{"compound": "monoclinic ZrO2", "system": "C_i defect, charge +4, atom: O with 1 C at 1.29 Å and 3 Zr at 2.28 to 2.39 Å, 1.3 Å from the defect", "method": "PBEsol ΔSCF on r2SCAN geometries", "remark": "such values missed their lab check", "core-level O 1s binding-energy shift (relative to the same site in the perfect crystal) [eV]": 4.08, "core-level O 1s binding-energy shift (relative to the mean over O's sites in the perfect crystal) [eV]": 3.86}